Simulation summary

r²SCAN+rVV10 gives Bi substituting for S (site 1 of 5) in a sheet of TiSn4S5Se5 (1 in 10) (remark: doubtful) a net spin moment of the cell of 0.333 μB and a largest spin moment on one atom of 0.244 μB. rev-vdW-DF2 predicts that a neutral Ir vacancy (next to 3 Ca and 6 Sn) in CaIrSn (P31m) (27-atom cell, from the pure elements) (remark: doubtful: it includes the strain energy of another functional's geometry) has a formation energy of 1.11 eV. HSE06 predicts that trigonal GaAl2N2P (P3m1) has a density of states within about 0.4 eV of the Fermi level of 0.022 states/eV per atom, a shear modulus (Hill average) of 78.79 GPa, a Young's modulus (Hill average) of 200.1 GPa, an elastic constant C11 of 256.5 GPa, an elastic constant C12 of 81.53 GPa and an elastic constant C13 of 83.23 GPa. r2SCAN predicts that tetragonal Cu6NbWTe8 (P-4m2) has a density of states within about 0.4 eV of the Fermi level of 0.557 states/eV per atom. HSEsol gives hexagonal TiMoAlN (P63mc) a density of states within about 0.4 eV of the Fermi level of 0.435 states/eV per atom. In the lab, BiSeBr (Pnma) shows a density of 6.94 g/cm³ (298 K, X-ray). HSE06+D3 gives trigonal BiSeBr (P3m1) a lattice constant a of 4.136 Å, a lattice constant c of 6.541 Å, a density of 6.302 g/cm³, a mean distance to the nearest neighbour of 2.906 Å and a mean spacing of the layers of 6.541 Å. r²SCAN+SOC gives Mg substituting for Zn (next to 3 Pt and 5 Zn) in Ca3Pt4Zn7 (P-1) (1 in 14) (remark: doubtful: it includes the strain energy of another functional's geometry) a substitution energy of -0.09 eV. r²SCAN+SOC gives lead on the molybdenum site (PbMo) in tetragonal Hf2MoPd (P4/mmm) (1 out of 8) a density of states within about 0.4 eV of the Fermi level of 0.655 states/eV per atom. r2SCAN gives the (11-20) surface of InGeTe2 (R-3m) (4.3 Å film) a surface energy of 0.18 J/m2. r2SCAN gives hexagonal Mg3Zr (P63/mmc) a lattice constant a of 6.333 Å and a lattice constant c of 5.021 Å. PBEsol predicts that the neutral magnesium self-interstitial (Mg(i)) in orthorhombic MgZn3SeTe3 (Pmm2) (32-site supercell, all Δμ = 0 relative to the elemental phases) has a formation energy of 0.97 eV. r²SCAN+D3(BJ)-ATM predicts that a neutral vacant cadmium site (VCd) (site 2 of 2) in monoclinic Mg3Cd2Zn3O8 (Pm) (calculated in a cell of 32 atoms) has a net spin moment of the cell of 2 μB and a largest spin moment on one atom of 0.669 μB. MACE-MPA-0 (machine-learned potential) gives Ta substituting for Li (site 2 of 2) in hexagonal LiO (P63/mmc) (1 in 16) a substitution energy of -7.38 eV. PBEsol predicts that Ge substituting for Ga (site 3 of 4) in Ga7AsSb6 (Imm2) (1 in 14) has a calculated gap between filled and empty levels of 0.000 eV. PBEsol gives a (010)-oriented monoclinic BaN6 surface (P21/m) (film thickness 4.3 Å) an electron affinity of 2.27 eV. rVV10 gives orthorhombic WSSe (Pnma) a formation energy of -0.68 eV/atom. r2SCAN predicts that monoclinic Mg2Hg2Zn3CdS8 (Pm) has a formation energy of -0.90 eV/atom. r2SCAN gives As substituting for Se in MgHg3Se2Te2 (Cmm2) (1 in 8) a substitution energy of 1.49 eV. r2SCAN gives a (100)-oriented orthorhombic In4GaAs2Sb3 surface (Imm2) (film thickness 4.4 Å) an ionization potential of 5.04 eV. r2SCAN predicts that a neutral vacant calcium site (VCa) in monoclinic Sr2CaP4 (Cc) (28-site supercell, all Δμ = 0 relative to the elemental phases) has a formation energy of 4.45 eV. WC predicts that tellurium on the sulfur site (TeS) in a sheet of HfS2 (1 out of 24) has an ionization potential of 6.21 eV. HSE06 gives a (100)-oriented orthorhombic Sr2Au2Al surface (Fdd2) (film thickness 10.8 Å) a calculated band gap of 0.00 eV. rev-vdW-DF2 predicts that the (100) surface of TaPd3 (Pmmn) (11.3 Å film) has a density of states within about 0.2 eV of the Fermi level of 0.537 states/eV per atom. SOGGA gives Ta substituting for Cu in stannite Cu2ZnSiTe4 (I-42m) (1 in 10) (remark: doubtful: the moment doesn't fit the electron count, so bands are partly filled on this k-mesh) a net spin moment of the cell of 1.233 μB and a largest spin moment on one atom of 0.516 μB. PBEsol gives tetragonal TaCo3 (I4/mmm) a magnetic moment of 0.51 μB/atom. r²SCAN+D3(BJ) gives monoclinic HfZrSe2Te2 (Pm) a formation energy of -1.29 eV/atom. r2SCAN gives a (001)-oriented monoclinic TaW4Mo surface (P21/m) (film thickness 15.5 Å) a density of states within about 0.2 eV of the Fermi level of 0.490 states/eV per atom. PBEsol predicts that monoclinic Li6LaCeBi4 (C2/m) has a mean distance from Ce to its 14 nearest neighbours of 3.542 Å and a mean distance from La to its 14 nearest neighbours of 3.555 Å. WC predicts that nickel on the copper site (NiCu) in cubic CuSnSb (F-43m) (1 out of 8) (remark: doubtful: it includes the strain energy of another functional's geometry) has a substitution energy of -0.41 eV. DD-r²SCANH gives orthorhombic Ba3CaTe4 (Cmmm) a calculated widest gap near the Fermi level of 2.805 eV and a calculated gap between filled and empty levels of 2.805 eV. PBEsol predicts that rhombohedral AgMnSe2 (R3m) (remark: not the ground state) has a density of states within about 0.4 eV of the Fermi level of 0.544 states/eV per atom, a spin polarisation near the Fermi level of 20.58 % and a largest spin moment on one atom of 3.634 μB. HSE06 predicts that a (100)-oriented film of Sr6MgAg (~9 Å slab cut parallel to {110} of the tetragonal parent structure, with Cd occupying the outermost Mg sites) has a work function of 2.60 eV.